First-principles data

CsRbS in F-43m by r2SCAN -> bulk modulus 16 GPa